An In atom (bonded to 5 O at 2.08 to 2.42 Å) in amorphous indium gallium zinc oxide with an atomic ratio of In:Ga:Zn = 2:1:3 (defect-free, melt-quenched sample 4) was studied in LAK on r2SCAN geometries (remark: such values missed their lab check, which had only other elements; a learned potential made the glass), where its C_Q (e²qQ/h) of ¹¹⁵In equals 262 MHz.
Cl on C's site in 3C-SiC in F-43m (net spin 0 μB at charge +3 and 1 μB at charge +2) was studied in HISS (remark: this method missed its lab check), where its (+3/+2) triple donor level above the valence band equals 1.91 eV and its (+3/+2) triple donor level below the conduction band equals 0.84 eV.
Within r2SCAN on HSE06 geometries, the F_O–Y_Hf pair in ZrHfO₄ in Pc, No. 7 (polar orthorhombic phase, Hf and Zr in alternate (001) planes, charge +1, spin 1/2, on the O site with 2 Hf and 1 Zr at a mean 2.11 Å, about C1 symmetry, nucleus: F with 1 Y at 2.20 Å, 1 Zr at 2.21 Å, 1 Hf at 2.23 Å and 1 O at 2.41 Å, part of the defect, 3.17 Å from the atom with the most spin) (remark: a lower, rearranged state exists; in a test radical the isotropic part was over 25% off the all-electron value) is found to have an isotropic ¹⁹F hyperfine coupling constant of -0.53 MHz and a ¹⁹F axial hyperfine parameter (A∥ − a_iso)/2 of 1.17 MHz.
A C atom (bonded to H, 2 C and Hf; one of 5 alike) of intact adsorbed HfCp(NMe2)3 on clean, dimerized Si₀.₅Ge₀.₅(100) with p(2x2) dimer buckling (surface coverage 0.82 nm⁻²) was studied in r2SCAN+rVV10 (remark: one random arrangement of the alloy; partly dissociated, with a bond stretched by over 18%; at best metastable, as a reacted form is lower), where its r(C-H) equals 1.08 Å, its shortest C–C bond length equals 1.41 Å, its longest C-C bond distance equals 1.42 Å, its r(C-Hf) equals 2.52 Å and its height above the topmost non-hydrogen atom of the adsorbate-free surface equals 3.8 Å.
An ordered monolayer of the amine C12H27N (R-NH2 → RNH2*, R = dodecyl) on bare β-Mo₂N-type tetragonal W₂N(001) (areal density 3.64 nm⁻², 2-molecule supercell) was studied in r2SCAN+rVV10 on rev-vdW-DF2 geometries (remark: this kind of calculation missed its lab check; such changes were mostly too negative), where its work-function modification Δϕ due to the coating equals -2.21 eV.
Ag substituting for Nb in amorphous NbN (mean value over the sites sampled) was studied in DFT (r2SCAN) (remark: not checked against measurements; a learned potential made the glass; only 2 sites gave a value; sites were chosen for an easy hop of the host's atom), where its binding energy of the solute–V_Nb pair at neighbouring sites (positive = bound) equals 0.26 eV.
Within DFT (r2SCAN), As on Al's site near the interface of Al2O3 on cation-terminated In0.5Ga0.5As(001) (1.5 Å into the amorphous Al2O3 from interface 1, the upper cation-terminated (001) face of In0.5Ga0.5As against Al2O3, at a site bonded to 4 O, Fermi level at the VBM of In0.5Ga0.5As, against grey As and fcc Al) (remark: one site in one model; includes a wider rearrangement of the stack; not converged with the cell's size; not checked against measurements) is found to have an E^f (q = -2) of 6.66 eV.
Within r2SCAN molecular dynamics, one impact of a neutral 35 eV Ar atom on Cu(111) surface, bare before 9.1 Cl per nm² were added (normal-incidence trajectory aimed 0.1 Å off the centre of the widest gap between topmost atoms, 0.09 Å from Cu 0.5 Å below the top and 1.39 Å from Cu 2.5 Å below the top, slab at 0 K) (remark: the adsorbed layer starts crowded, so much of this may come from its strain's release; collision chains can meet their periodic images in this cell; one trajectory, not a mean) is found to have a final E_k(remaining atoms) at t = 537 fs of 4.87 eV, a potential-energy increase ΔE_p in the final frame, at 537 fs of 6.78 eV and an energy dissipated by the damping representing the surrounding solid by the end of the 537 fs run of 19.88 eV.
Ge on Si's site next to Te on Si's site in diamond cubic Si in Fd-3m (net spin 1 μB at charge +1 and 0 μB at charge 0) was studied in DD-r2SCAN (remark: depends on the cell's size; such values missed their lab check), where its PL FWHM (0 K, electron capture, initial charge +1) equals 0.05 eV and its emission linewidth at 0 K for hole capture by the 0 charge state equals 0.05 eV.
C on O's site next to Ge on Al's site in α-Al2O3 in R-3c (in its lowest form at each charge) was studied in DD-r2SCAN (remark: the supercell may bias an open shell's anisotropy; not checked against measurements), where its lowest principal value of the defect elastic dipole, q = +1, Fermi energy at the valence-band maximum (expansion positive) equals 6.0 eV, its elastic dipole P_mid (intermediate eigenvalue, positive for outward expansion of the crystal), charge +1, E_F = VBM equals 8.3 eV and its maximum eigenvalue of the elastic dipole tensor P_ij for q = +1 and E_F = E_VBM (positive = expansive) equals 19.1 eV.
A Zn atom (bonded to 4 O at 2.00 to 2.05 Å; bonded to the added O; 5.9 Å into the amorphous InGa3Zn2O8 from the interface) at interstitial O (charge -2; 6.5 Å into the amorphous InGa3Zn2O8 from the interface) in a stack of amorphous Al2O3 on amorphous InGa3Zn2O8 was studied in HSE06 ΔSCF (remark: atoms' shifts narrowly missed their lab check; one small model of the interface; includes a wider rearrangement of the stack; atoms move off their sites), where its zinc 2p binding energy minus its average over the interior of the amorphous InGa₃Zn₂O₈ lacking the defect equals -0.04 eV.
the splitting of surface-bound SiI₃CH₃ into surface-bound SiI₂CH₃ and one iodine adatom on the silicon/titanium-terminated (131) face of C54 TiSi₂ (a-axis shortest, c-axis longest) was studied in RPBE//rev-vdW-DF2 (remark: an adsorbate has partly split; it probably has a faster way to split; further bonds break past the saddle), where its forward barrier E_a,fwd, referenced to the adsorbed reactant equals 0.01 eV.
Within RPBE on rescaled r2SCAN geometries, P trapped at a vacancy of Hf in HfN in Fm-3m (P next to 1 N, including the vacancy's formation, P taken from P2 gas, removed Hf referred to the pure element) (remark: not checked against measurements) is found to have an E_sol (no ZPE) of 4.08 eV and a solution energy E_sol with r²SCAN ZPE of 4.13 eV.
An In atom (with a share of the trapped electrons; neighbours O at 2.22, 2.27, 2.34 and 2.39 Å; H at 2.12 Å; nearest metal In at 2.84 Å; 1.73 Å from the defect) at an O vacancy holding one H (charge -1; as H on metal; the missing O was bonded to 2 In and 2 Zn; nearest metals In at 1.7 Å, Zn at 1.9 Å, In at 2.1 Å, Zn at 2.4 Å and Ga at 3.4 Å) in amorphous InGaZnO4 (cooled at 3 K/ps) was studied in LAK ΔSCF on r2SCAN geometries (remark: not checked against measurements; a learned potential made the glass; it may ionize in a larger cell; metals trap two of the electrons, and in HSE06 such forms are almost never as stable as charge +1; without the cell's charged background, about 0.2 eV higher per unit of positive charge), where its core-electron binding energy shift ΔCEBE of In 3d from the In mean in the defect-free film equals 0.14 eV.
Within r2SCAN+rVV10 on rev-vdW-DF2 geometries, an ordered monolayer of the thiol C11H22S (R-SH → RS* + H*, R = undec-10-enyl, H* on a surface anion) on clean rutile SnO₂ (110) surface (areal density 3.11 nm⁻², 2-molecule supercell) (remark: this kind of calculation missed its lab check; sensitive to the slab's thickness; such changes were mostly too negative) is found to have a surface-dipole contribution to the work function change on coating (vacuum-level step, no band bending) of -1.20 eV.
Within r2SCAN+rVV10, a shorted capacitor of polar (Pca21) Hf0.5Zr0.5O2 (001) between Mo(110) electrodes (8 cation planes thick, ordered alloy, bcc Mo strained to fit the film, abrupt single-domain model, polarization counted from cubic fluorite, with Ti in place of the metal of the electrode's first plane at its top interface) (remark: not checked against measurements; a band edge is near the Fermi level in r2SCAN+rVV10, so carriers may spill into the film; electrons in the film probably pin an interface's barrier; such voltages were far off in lab checks, mostly with the wrong sign) is found to have a built-in potential at zero displacement field (top minus bottom electron barrier) of -0.92 V.
Within DD-RSH-CAM, C on Se's site in Ge4SeS3 in P-1 (an ordered alloy) (remark: this charge state isn't settled) is found to have a shortest C–Ge separation, defect charge 0 of 1.95 Å, a magnitude of the C displacement from its lattice site for defect charge 0 of 0.40 Å, a shortest C–Ge separation, defect charge -2 of 2.03 Å and a magnitude of the C displacement from its lattice site for defect charge -2 of 0.27 Å.
adsorbed Al(CH₃)₂ on RhAl(110) (mixed Al/Rh termination, Al precoverage 15.8 nm⁻²) (lateral cell area: 1.01 nm²) was studied in r2SCAN+rVV10//rev-vdW-DF2 (remark: the same calculation in rev-vdW-DF2 missed its lab check on clean surfaces), where its formation energy referenced to solid Al and gas-phase CH₄ and H₂ equals 0.70 eV and its change in adsorbate binding energy from the clean surface (positive = weakened, negative = strengthened) equals 0.92 eV.
Within ωB97M-V//ωB97X-D3(BJ), the encounter complex in the gas-phase protolytic reaction of Sc(CH₃O)₂Br with CH₃OH yielding Sc(CH₃O)₃ and HBr (total electron spin 0) (remark: not checked against measurements) is found to have a relative enthalpy ΔH at 298 K (isolated reactants taken as zero) of -109.6 kJ/mol.
Within DFT (r2SCAN), an O atom (bonded to 1 In and 2 Ga; 3.10 Å from the defect) at an O vacancy holding one H (charge -1; as H on metal; the missing O was bonded to 1 In and 2 Ga; nearest metals Ga at 1.4 Å, Ga at 1.6 Å, In at 2.4 Å, Ga at 2.9 Å and Ga at 3.4 Å) in amorphous InGaO_x (In/Ga = 1/5) (remark: not checked against measurements; a learned potential made the glass; metals trap two of the electrons, and in HSE06 such forms are almost never as stable as charge +1; without the cell's charged background, about 0.2 eV higher per unit of positive charge; with the core hole its sign may differ) is found to have an O 1s binding energy shift without final-state effects, relative to the O average in the defect-free film of 0.41 eV and an initial-state O 1s core-level binding energy shift relative to the same atom in the defect-free structure of 0.05 eV.
Within B3LYP-D4/C-PCM, the second transition state in the aqueous oxidation of the Si-H bond of SiH2(SiH3)-H (a cluster model of silicon) by H2O2 with HF (3 further explicit waters, etchant at 1 mol/L, its parts already together, multistep oxidation; at this point: H-O forms, Si-H breaks, O-O breaks and H transfer) is found to have a Si–H(leaving group) distance of 1.632 Å and a magnitude of the imaginary wavenumber of 577 cm^-1.
Within r2SCAN ΔSCF on r2SCAN+rVV10 geometries, a Si atom (bonded to C and 3 Cl) of intact adsorbed SiMeCl3 on Mo(110) (clean surface) (surface coverage 0.89 nm⁻²) (remark: not checked against measurements; at best metastable, as a reacted form is lower) is found to have a core-level Si 2p3/2 binding-energy shift (relative to Si bonded to C and 3 Cl in gaseous SiMeCl3, after adding the adsorbate-free surface's work function) of -1.48 eV, an initial-state part of the Si 2p3/2 shift (relative to Si bonded to C and 3 Cl in gaseous SiMeCl3, after adding the adsorbate-free surface's work function) of 1.21 eV and a final-state (screening) part of the Si 2p3/2 shift (relative to Si bonded to C and 3 Cl in gaseous SiMeCl3, after adding the adsorbate-free surface's work function) of -2.69 eV.
Within r2SCAN+rVV10, a lone Al adatom on stepped Au(111) at the B step (triangular microfacet) (remark: the adatom is metastable, as it's lower once it enters or rearranges the surface) is found to have a closest Au contact distance at the base of the step of 2.50 Å, a Bader net atomic charge at the bottom of the step of 1.62 e and a Hirshfeld spin moment, absolute value, at the step's foot of 0.00 Bohr magnetons.
a Ge vacancy near the interface of GeO2 on Ge(001) (0.9 Å into the Ge from interface 1, at a site bonded to 2 Ge + 2 O, Fermi level at the VBM of Ge, against Ge) was studied in HISS (remark: one site in one model; the defect moves or rebonds away from this site; includes a wider rearrangement of the stack; not converged with the cell's size; not checked against measurements), where its E^f (q = 0) equals 1.59 eV.
the B-doped Σ5 (001) twist grain boundary of fcc Ir (solute coverage 1.35 atoms/nm²) was studied in DFT (r2SCAN) (remark: this method missed its lab check), where its segregation energy at the most stable site, relative to the most stable site in bulk Ir (negative = bound) equals -1.37 eV.
the elementary step Si₂H₆(ads) + Cl(ads) → SiH₃SiH₂(ads) + HCl(ads) on tetragonal MoSi₂(112) (Si termination) precovered with 8.1 Cl nm⁻² (lateral cell area: 1.24 nm²) was studied in harmonic transition-state theory on RPBE//rev-vdW-DF2 (remark: the surface itself rearranges; the layer has a lower arrangement that the search missed; the barrier may be too high, as the path starts above the reactants' lowest state; the layer rearranges into a higher form than its reference, and a lower one may exist; may include a further rebuilding of the surface), where its log10 of the site-normalized forward rate constant in s⁻¹ at unit coverages, 200 °C equals -12.1, its log10 of the site-normalized forward rate constant in s⁻¹ at unit coverages, 300 °C equals -7.9 and its log10 of the site-normalized forward rate constant in s⁻¹ at unit coverages, 400 °C equals -4.9.
Within hybrid DFT (HSE06), Hf on Zr's site next to Si on Zr's site in monoclinic ZrO2 in P21/c (charge -1, spin 1/2, about C1 symmetry, nucleus: O with 3 Zr at 2.08 to 2.18 Å, 2.69 Å from the atom with the most spin) is found to have a smallest-magnitude principal value of the ¹⁷O hyperfine tensor of -21.5 MHz, an intermediate-magnitude principal value of the ¹⁷O hyperfine tensor of -21.6 MHz, a ¹⁷O HFC principal value A_ii (greatest in magnitude) of -32.1 MHz and a core-polarisation term of the isotropic ¹⁷O HFCC of 2.21 MHz.
interstitial B at the Σ9 (221)[1-10] symmetric tilt grain boundary in CsCl-type NiAl (1 B atom per 0.25 nm² of GB, loaded normal to the GB at 0 K, lateral dimensions fixed, 56-site bicrystal, minimum width 4.0 Å, GB spacing 14 Å, strain relative to the clean bicrystal length, tension positive) was studied in RPBE (remark: a lower structure of the boundary may exist), where its normal stress at 0% strain equals -5.7 GPa, its normal stress at 3% strain equals 1.2 GPa, its normal stress at 6% strain equals 6.6 GPa, its normal stress at 9% strain equals 10.5 GPa, its normal stress at 12% strain equals 12.9 GPa and its normal stress at 15% strain equals 14.8 GPa.
CCHC(a) → CHC(a) + C(a) on Rh(111) precovered with 4.0 × 10¹⁴ C atoms/cm² (lateral cell area: 1.01 nm²) was studied in RPBE//rev-vdW-DF2 (remark: the layer rearranges into a higher form than its reference, and a lower one may exist), where its forward barrier E_a,fwd, referenced to the adsorbed reactant equals 1.49 eV, its reverse activation barrier from the separately adsorbed products equals 0.84 eV and its E_TS(covered) − E_TS(clean), both relative to the gas phase equals 0.83 eV.
W substituting for Hf near the interface of amorphous HfO₂ on single-layer WSe₂ (distance to interface 1 = 2.7 Å, in a-HfO₂, O coordination number 7) was studied in HISS (remark: one site in one model; the same calculation in HSE06 missed its lab check), where its defect level (+2/+1) above the valence band edge of monolayer WSe₂ equals 0.40 eV and its defect level (+1/0) above the valence band edge of monolayer WSe₂ equals 1.30 eV.
the elementary step SiHCl₃* → SiHCl₂* + Cl* on the Si termination of CoSi₂(111) at 5.4 nm⁻² Co precoverage (lateral cell area: 1.12 nm²) was studied in optB88-vdW//rev-vdW-DF2 (remark: the same calculation in rev-vdW-DF2 missed its lab check on clean surfaces' barriers; the program warned about an electronic state; DFT didn't follow the whole path), where its reverse activation barrier from the separately adsorbed products equals 1.65 eV and its E_TS relative to the gas-phase reactant equals -0.74 eV.
Within DFT-PBEsol, CeO₂ in Fm-3m, No. 225 (fluorite structure, uniaxial tension along [100], all other stress components relaxed) (remark: the same calculation in r2SCAN missed its lab check; in r2SCAN an instability sets in before the peak) is found to have an ideal tensile strength (first maximum of the true stress) of 76.4 GPa.